Simulation summary

1. orthorhombic TiNbAl (space group Imm2): r2SCAN+SOC (remark: doubtful: it includes the strain energy of another functional's geometry) formation enthalpy -0.3 eV per atom
2. Ti2AlN (space group P63/mmc): r2SCAN+rVV10 volume per atom 13 Å^3/atom
3. TaN (space group P-62m): SG4 formation enthalpy -1.3 eV per atom; vs experiment: TaN (hexagonal): formation enthalpy = -251 kJ/mol, or -1.3 eV/atom (298 K)
4. rhombohedral ZnCd3Te4 (space group R3m): r2SCAN computed band gap 1.1 eV
5. triclinic Ag2GaBSSe3 (space group P1), +2% biaxial strain in the (001) plane: r2SCAN+D3(BJ)-ATM static ε_r 11
6. rhombohedral Sc2InAlN4 (space group R3m): PET-OMAD-S (machine-learned potential) K_0 204 GPa
7. trigonal BaMg2SbBi (space group P3m1): TM hole effective mass m_h* harmonically averaged over directions 0.203 m_e
8. orthorhombic ZrCu2Si2 (space group Fmmm): r2SCAN a 5.296 Å, unit-cell parameter b 5.298 Å, unit-cell parameter c 10.16 Å, mass per unit volume 6.399 g/cm3, mean NN distance 2.424 Å, average distance from Si to its 5 nearest neighbors 2.326 Å
9. rhombohedral InAlN2 (space group R3m): PBEsol on HSE06 bands + spin-orbit coupling isotropic average of the electron mobility at T = 300 K 1303 cm²/(V s), basal-plane electron mobility at 300 K 1233 cm²/(V s), electron mobility along the c axis at 300 K 1441 cm²/(V s), average electron mobility in the strained plane at 300 K 1337 cm²/(V s), cross-plane electron mobility (normal to the strained plane, 300 K) 1233 cm²/(V s), directionally averaged hole mobility at 300 K 52.18 cm²/(V s)
10. monoclinic AuAsTe4 (space group C2/m), at 1.5 GPa: r2SCAN (remark: without LO-TO splitting) ω_max(Γ) 157 1/cm
11. tetragonal BaRhAl4Si2 (space group P4/mmm): r2SCAN formation enthalpy -0.6 eV per atom
12. monoclinic W5Ti3 (space group Pm): PBEsol+DMFT maximum long-time d-shell magnetic moment in the paramagnetic phase 0.159 Bohr magnetons, maximum equal-time d-shell moment 1.602 Bohr magnetons, quasiparticle mass enhancement factor m*/m_b 1.079